Within B3LYP-D4/C-PCM, the second intermediate in the aqueous cleavage of the Si-O bond of Si(OH)3-OSi(OH)3 (a cluster model of SiO2) by water (helped by H2SO4) (3 further explicit waters, etchant at 1 mol/L, its parts already together, associative path; at this point: adduct) is found to have an interatomic distance r(Si-O) for the bond to the departing group of 1.961 Å.
Within B3LYP-D4/C-PCM, the third transition state in the aqueous cleavage of the Si-O bond of Si(OH)3-OSn(OH)3 (a cluster model of a silicate of Sn) by acid hydrolysis with H3O⁺ (3 further explicit waters, etchant at 1 mol/L, associative path; at this point: Si-O breaks) is found to have an interatomic distance r(Si-O) for the bond to the departing group of 2.235 Å and an imaginary-mode frequency ν_i (magnitude) of 136 cm⁻¹.
the fourth intermediate in the aqueous cleavage of the Si-O bond of SiF3-OSi(OH)3 (a cluster model of SiO2) by F⁻ with NH4⁺ (3 further explicit waters, etchant at 1 mol/L, its parts already together, associative path; at this point: adduct) was studied in B3LYP-D4/C-PCM, where its interatomic distance r(Si-O) for the bond to the departing group equals 2.027 Å.
the second intermediate in the aqueous cleavage of the Si-O bond of Si(OH)3-OSn(OH)3 (a cluster model of a silicate of Sn) by acid hydrolysis with H3O⁺ (3 further explicit waters, etchant at 1 mol/L, associative path; at this point: adduct) was studied in B3LYP-D4/C-PCM, where its interatomic distance r(Si-O) for the bond to the departing group equals 1.907 Å.
Within ωB97X-D3(BJ), the TS of the ligand exchange Si(OCH3)4(g) + SiH2Cl2(g) → SiCl(OCH3)3(g) + SiH2ClOCH3(g) (via the spin-singlet route) is found to have a d(Si–O) of the forming bond of 1.71 Å and a MBO(Si···O) for the bond being formed of 0.85.
Within ωB97X-D3(BJ), the transition state for Si(CH3)3(OCH3) + C6H5OH → Si(CH3)3(OC6H5) + CH3OH in the gas phase (singlet path; second reactant: a molecular model of a phenolic hydroxyl; surface modeled: an oxidised carbon mask, or a resist) is found to have a breaking silicon–oxygen bond distance of 1.92 Å, a Si-O Mayer bond order (breaking bond) of 0.62, a breaking hydrogen–oxygen bond distance of 1.46 Å, a H-O Mayer bond order (breaking bond) of 0.20, a d(Si–O) of the forming bond of 1.99 Å and a MBO(Si···O) for the bond being formed of 0.58.
Within B3LYP-D4/C-PCM, the fourth transition state in the aqueous cleavage of the Si-O bond of Si(OH)3-OSiH3 (a cluster model of SiO2) by H2F3⁻ (3 further explicit waters, etchant at 1 mol/L, associative path; at this point: Si-O breaks) is found to have an interatomic distance r(Si-O) for the bond to the departing group of 2.208 Å and an imaginary-mode frequency ν_i (magnitude) of 133 cm⁻¹.
Within B3LYP-D4/C-PCM, the second transition state in the aqueous cleavage of the Si-O bond of Si(CH3)(OH)2-OSiH3 (a cluster model of a low-k organosilicate) by H2F3⁻ (3 further explicit waters, etchant at 1 mol/L, associative path; at this point: H transfer) is found to have an interatomic distance r(Si-O) for the bond to the departing group of 1.670 Å and an imaginary-mode frequency ν_i (magnitude) of 130 cm⁻¹.